r2SCAN+rVV10 predicts that NiGeSe3 (C2/m) (remark: without LO-TO splitting) has a highest zone-center phonon of 321 cm⁻¹.
r2SCAN predicts that SnTaO3 (C2) (remark: without LO-TO splitting) has a highest zone-center phonon of 794 cm⁻¹.
r2SCAN gives MgSbF5 (P21/c) (remark: without LO-TO splitting) a highest zone-center phonon of 590 cm⁻¹.
r2SCAN gives Hf2Ag (I4/mmm) (remark: without LO-TO splitting) a highest zone-center phonon of 162 cm⁻¹.